First-principles data

PET-OMAD-S (machine-learned potential) predicts that BeCuAuSiSe₄ (I4̄, #82) (remark: doubtful: the cell and its end members may not have kept one structure) has a mixing energy relative to BeCu₂SiSe₄ and BeAu₂SiSe₄ in the I4̄2m structure of 2.306 meV atom⁻¹.